{"formula": "Y4GeTe3", "sg": "R-3m, no. 166", "xc": "r²SCAN", "G [GPa]": 37, "elastic modulus [GPa]": 93}
{"formula": "Mg2Ga2Se2S3", "sg": "P-3m1, no. 164", "xc": "r²SCAN", "G [GPa]": 19, "elastic modulus [GPa]": 47}
{"formula": "Y3Ru2Cu", "sg": "P4/mmm, no. 123", "xc": "r²SCAN", "G [GPa]": 42, "elastic modulus [GPa]": 110}
{"formula": "ZnBe3Te4", "sg": "I-42m", "xc": "r2SCAN+rVV10", "G [GPa]": 37, "elastic modulus [GPa]": 92}
{"formula": "SnV6O12", "sg": "P-1, no. 2", "xc": "r2SCAN+U", "G [GPa]": 87, "elastic modulus [GPa]": 229}
{"formula": "Sn7GeO16", "sg": "Immm, no. 71", "xc": "r²SCAN", "G [GPa]": 101, "elastic modulus [GPa]": 261}
{"formula": "CsAg2NbSe4", "sg": "Ama2", "xc": "r2SCAN+rVV10", "G [GPa]": 7, "elastic modulus [GPa]": 19}
{"formula": "Cu3PS4", "sg": "Pmn21", "xc": "r²SCAN", "G [GPa]": 39, "elastic modulus [GPa]": 102}
{"formula": "Sc4BiS2", "sg": "Cmcm, no. 63", "xc": "r²SCAN", "G [GPa]": 45, "elastic modulus [GPa]": 115}
{"formula": "Cd2SnSiAs4", "sg": "I-4, no. 82", "xc": "r2SCAN+rVV10", "G [GPa]": 29, "elastic modulus [GPa]": 76}
{"formula": "Th3Cd2C", "sg": "Cmmm, no. 65", "xc": "r²SCAN", "G [GPa]": 32, "elastic modulus [GPa]": 84}
{"formula": "Sr2CoTeO6", "sg": "R-3", "xc": "r2SCAN+U", "G [GPa]": 41, "elastic modulus [GPa]": 111}
{"formula": "Cu2Ag7", "sg": "I4/mmm", "xc": "r²SCAN", "G [GPa]": 33, "elastic modulus [GPa]": 90}
{"formula": "Pd3Te2", "sg": "Cmcm, no. 63", "xc": "r²SCAN", "G [GPa]": 28, "elastic modulus [GPa]": 77}
{"formula": "Sc4TiN5", "sg": "I4/mmm, no. 139", "xc": "r²SCAN", "G [GPa]": 178, "elastic modulus [GPa]": 422}
{"formula": "InGa3O6", "sg": "R3", "xc": "r²SCAN", "G [GPa]": 89, "elastic modulus [GPa]": 235}